First-principles data

HSE06 run on BF₇S (I23, no. 197) finished: calculated band gap = 7.89 eV